We ran MACE-MPA-0 (machine-learned potential) on Cs3MoO3H3 (R3) (ε_[1-100] = +2%, uniaxial) and found that its volume is 21.6 Å³/atom.
When La3NdTe4Cl4 (Fmm2) is calculated with DFT (PBEsol), the volume is 27.1 Å³/atom.